Calculated properties

orthorhombic As₂Se₃ (#62) / r2SCAN+D3(BJ) (remark: without LO-TO splitting) / maximum zone-center phonon frequency (no LO-TO splitting) 281 cm⁻¹